First-principles data

| formula | system | method | enthalpy of solution of Fe substituting for Nb [eV] | enthalpy of solution of Fe substituting for Nb at the solubility limit [eV] | relaxation volume of Fe on the Nb site [Å^3] | solute–vacancy binding energy of Fe substituting for Nb [eV] |
|---|---|---|---|---|---|---|
| cubic columbium carbide | isolated Fe solute atom | r²SCAN | 1.71 | 1.71 | -2.0 | 0.30 |